DFT results

compound  case  method  remark  quadrupole coupling C_Q of ¹⁷O [MHz]  field-gradient asymmetry η
a-InGaZnO4 cooled at a rate of 3 × 10¹² K/s  O atom (bonded to 2 In and 2 Zn at 2.00 to 2.25 Å), defect-free, quenched sample 5  r²SCAN  such values missed their lab check; a learned potential made the glass  2.54  0.75